Calculated properties

We ran SevenNet-l3i5+D3(BJ) (machine-learned potential) on tetragonal TiHfPbCaO6 [I-4] (remark: doubtful: the cell and its end members may not have kept one structure) and found that its mixing energy relative to CaPbTi2O6 and CaPbHf2O6 in the I-42m structure is 6.686 meV/atom.